{"compound": "tetragonal Ti3Sb", "space_group": "No. 140", "method": "MS-PBEl", "D(E) averaged from about 0.4 eV below to about 0.4 eV above EF [states/eV per atom]": 1.002}
{"compound": "cubic Ti3In(110)", "space_group": "No. 225", "system": "slab thickness = 6.9 Å", "method": "DFT-HSE06", "remark": "doubtful: the cell's symmetry or starting geometry may have kept it from a lower structure", "workfunction [eV]": 4.20}
{"compound": "monoclinic SnGe6Si9", "space_group": "No. 6", "system": "neutral Sn antisite on the Si site (site 2 of 9), supercell size: 32 atoms", "method": "DFT-r2SCAN", "average outward movement of the atoms coordinating the defect site [Å]": 0.144, "greatest distance moved by any host atom [Å]": 0.176}
{"compound": "monoclinic CdSr2Ca2O5", "space_group": "No. 8", "method": "DFT-PBEsol", "remark": "doubtful", "mh* (harmonic average over directions) [m_e]": 1.199}
{"compound": "orthorhombic Mg5ZnGa6(001)", "space_group": "No. 71", "system": "slab thickness = 12.7 Å", "method": "DFT-HSE06", "remark": "doubtful", "D(E) averaged from about 0.2 eV below to about 0.2 eV above EF [states/eV per atom]": 0.300}
{"compound": "monoclinic Bi4SeTe5", "space_group": "No. 10", "method": "r²SCAN+D4", "volume per atom [Å³ per atom]": 34.3}
{"compound": "α-GeSe", "space_group": "No. 62", "system": "Zn-for-Ge substitution, 1 of 16 replaced", "method": "rVV10", "ΔE_sub [eV]": -0.16}
{"compound": "monoclinic HfSnS2Se2", "space_group": "No. 12", "system": "Cl-for-S substitution (next to 3 Sn), 1 of 8 replaced", "method": "HSE06+D3(BJ)", "remark": "doubtful: it includes the strain energy of another functional's geometry", "ΔE_sub [eV]": -0.01}
{"compound": "Ag2PdCoF6", "space_group": "P-1", "system": "(110) surface, 6.4 Å film", "method": "PBEsol+U", "EA [eV]": 6.19}
{"compound": "cubic PtIn2", "space_group": "No. 225", "system": "W-for-Pt substitution, 1 of 8 replaced", "method": "optB88-vdW", "remark": "doubtful: it includes the strain energy of another functional's geometry", "ΔE_sub [eV]": 4.14}
{"compound": "trigonal SrMgZn2Ge2", "space_group": "No. 164", "method": "PET-OMat-S (machine-learned potential)", "remark": "without LO-TO splitting", "highest phonon wavenumber at q = 0 (without LO–TO splitting) [cm-1]": 209}
{"compound": "cubic double perovskite Sr2AlTaO6", "system": "In-for-Ta substitution, 1 of 4 replaced", "method": "DFT-HSE06", "theoretical largest gap near EF [eV]": 4.909, "theoretical E_LUMO − E_HOMO [eV]": 0.000}